FeB-type TiSi (Pnma), at 5 GPa by GGA-PBEsol -> density of states within about 0.2 eV of the Fermi level 0.298 states/eV per atom